formula; symmetry; method; highest Γ-point phonon frequency of the simulation cell [cm^-1]
K2GeAs2; Ibam; PET-MAD-S 1.6 (machine-learned potential); 271.7